Q: What does the RPA on a reaction (on r2SCAN's orbitals, with some energies from r2SCAN) give for tetragonal Mn2NiAs2 in P-4m2 (reaction: uptake_N2) (remark: from its rivals)?
A: The energy given off on taking up N2 by the RPA is 0.47 eV per molecule.